DFT results

r2SCAN+rVV10 with HSE06 band edges predicts that tetragonal zirconia(100)/trigonal calcium metaantimonate (10-12), fit 2 has a valence offset (film less substrate) of 0.506 eV and a conduction offset (film less substrate) of 1.39 eV.